1. Rh (Fm-3m), +1.2% uniaxial strain along [111]: DFT-HSE06 theoretical energy band gap 0.00 eV; vs measured: unstrained Rh (Fm-3m): band gap 0 eV (a metal, no gap)
2. Ba3WO6 (No. 225), under 5 GPa pressure: DD-r2SCANH theoretical energy band gap 4.90 eV
3. Au8Li (No. 139), at the lattice parameters of Pt8Li: DFT-HSE06 theoretical energy band gap 0.00 eV
4. Cu3AsS2Se2 (No. 42): vdW-DF3-opt1 theoretical energy band gap 0.00 eV
5. scheelite-type YVO4 (I41/a): DFT-HSE06 theoretical energy band gap 4.49 eV; vs measured: YVO4 (I41/amd): band gap 3.7 eV (phosphor host, Eu activated)
6. RePd5Ge (No. 123): DFT-PBEsol theoretical energy band gap 0.00 eV
7. antiperovskite Sr3GeO (No. 62), under uniaxial strain of -2.4% in the [010] direction: DFT-HSE06 (remark: doubtful: the k-mesh, or the interpolation on it, may be too coarse) theoretical energy band gap 0.82 eV
8. BeP2 (No. 14), biaxially strained by +1% in the (010) plane, cell otherwise fixed: DFT-HSE06 theoretical energy band gap 1.81 eV
9. AgGaGeSe4 (I-4): DFT-HSE06 theoretical energy band gap 2.24 eV; vs measured: AgGaGeSe4 (tetragonal): band gap 2.27 eV
10. PdAgCuS4 (No. 74), under 3 GPa pressure: DFT-HSE06 theoretical energy band gap 0.00 eV
11. Co2Ag2Ir3 (Cm): DFT-HSE06 (remark: doubtful: it relaxed to a cell whose proportions differ from the given one's by over 8%) theoretical energy band gap 0.00 eV
12. C12H4I4O2S4 (No. 2), under 1.5 GPa pressure: DFT (LDA) theoretical energy band gap 0.00 eV
13. SO3 (No. 114), under 1 GPa pressure: r2SCAN+rVV10 theoretical energy band gap 6.22 eV
14. Pb2CdSnS4 (No. 166), at the lattice parameters of Pb2CdSnSe4: r2SCAN+SOC theoretical energy band gap 0.63 eV
15. PbGe2SeTe2 (No. 139): B3LYP theoretical energy band gap 1.22 eV
16. ScVTa2O8 (P2), -3% biaxial strain in the (001) plane: DFT-PBEsol theoretical energy band gap 0.00 eV